Q: What does AM05 give for the (101) surface of PtRh4Ta5 in P4/mmm, tetragonal (11.2-Å-thick slab)?
A: The density of states within about 0.2 eV of the Fermi energy is 0.784 states/eV per atom.